Calculated properties

When the reaction Ti(OiPr)4 → Ti(OiPr)3* + OiPr* (dissociative adsorption) on bare p(2×2) reconstruction of Ge(100), dimers buckled (1.28 nm² surface cell) is calculated with r2SCAN+rVV10, the d_Ti-Ge (new bond, final state) is 2.59 angstrom and the d_O-Ge (new bond, final state) is 1.81 angstrom.